ordered SnSe0.8Te0.2 [No. 12] / PET-OMat-S (machine-learned potential) / lowest optical phonon at the zone centre (negative if imaginary) -36.33 cm⁻¹
ordered Sn0.5Ge0.5 [No. 12], +4.5% biaxial strain in the (010) plane / PET-OMat-S (machine-learned potential) (remark: without LO-TO splitting) / highest zone-center phonon frequency 147 cm⁻¹
ordered In0.75Ga0.25Te0.75Se0.25 [No. 71], +1.6% uniaxial strain along [100] / r2SCAN / density of states within about 0.2 eV of the Fermi level 0.400 states/eV per atom / uniaxial stress, positive in tension 1.186 GPa
PtRu [No. 123], -0.8% biaxial strain in the (001) plane / PBEsol / volume 14.0 Å³ per atom
CoRh [No. 164] / PET-OMat-S (machine-learned potential) / elastic constant C44 97.42 GPa / Poisson's ratio (Hill average) 0.272 / longitudinal speed of sound in a polycrystal 5.907 km/s / transverse speed of sound in a polycrystal 3.306 km/s / elastic Debye temperature 469.6 K
SnKCsCl6 [No. 216], -2.4% uniaxial strain along [001] / rev-vdW-DF2 (remark: doubtful) / hole mass (harmonic mean over directions) 1.458 m_e
nickel gallate [No. 74] / PBE+U / net magnetic moment 0.00 μB per atom
wurtzite Si0.5Ge0.5 [No. 186] / PBEsol / energy relative to the C2/m structure 18.19 meV/atom
Cd2SeTe [P3m1] / LDA / bulk modulus 51 GPa
ordered Hf0.75Zr0.25O2 [No. 111] / r2SCAN (remark: doubtful: two programs disagree under PBEsol) / hole mass (harmonic mean over directions) 1.332 m_e
L12 MnPt3 [Pm-3m] / PBE / density of states within about 0.2 eV of the Fermi level 0.809 states/eV per atom / spin polarisation near the Fermi level 18.02 % / shear modulus (Hill average) 86.29 GPa / Young's modulus (Hill average) 228.5 GPa / elastic constant C11 288.2 GPa / elastic constant C12 179.9 GPa
Zn13Sr [No. 226], -3% biaxial strain in the (001) plane, other dimensions held / PBEsol / mean distance to the nearest neighbour 2.516 Å / shortest distance from Zn to its first shell of neighbours 2.439 Å / longest distance from Zn to its first shell of neighbours 2.909 Å